## Ni3Si in Pm-3m, #221, one excess V atom, having taken the site of one Ni, which it pushed off
optB86b-vdW on r2SCAN geometries results
magnetic moment on the V atom: 0 μ_B